Simulation summary

Task: estimate the r²SCAN result for a substitutionally disordered alloy of Sc<sub>0.625</sub>Bi<sub>0.375</sub>VO<sub>4</sub> [No. 141].
Answer: ΔE<sub>f</sub> -2.73 eV per atom

Task: estimate the r2SCAN+rVV10 result for BaMnSbF [P4/nmm].
Answer: ΔE<sub>f</sub> -2.10 eV per atom

Q: What does r²SCAN give for a random alloy of Co2Fe0.5Zr0.5Al [Fm-3m]?
A: The ΔE<sub>f</sub> is -0.40 eV per atom.

Task: estimate the r2SCAN+rVV10 result for a substitutionally disordered alloy of AgGaTe<sub>1.5</sub>S<sub>0.5</sub> [No. 122].
Answer: ΔE<sub>f</sub> -0.36 eV per atom